| crystal | case | functional | remark | out-of-plane polar cation-anion offset in cation plane 8 [Å] |
|---|---|---|---|---|
| short-circuited TiN(111)/Al0.67Sc0.33N(0001)/TiN(111) capacitor with a wurtzite film and Ti-terminated electrodes | 8 cation planes thick, ordered alloy with zigzag chains of the rarer cation, rock-salt TiN strained to fit the film, abrupt single-domain model, with 1/3 N removed for each outermost cation at its top interface, polarized away from the top interface, planes counted from the interface that the polarization points away from | r²SCAN+rVV10 | not checked against measurements; the electrode is strained by up to 5.6% | 0.57 |
| orthorhombic (Pca2_1) Hf0.5Zr0.5O2(001) ferroelectric capacitor with W(110) electrodes at zero bias | 8 cation planes thick, ordered alloy, bcc W strained to fit the film, abrupt single-domain model, polarization counted from cubic fluorite, with 1 O added for each outermost cation at its top interface, polarized toward the top interface, planes counted from the interface that the polarization points away from | r²SCAN+rVV10 | not checked against measurements | 0.27 |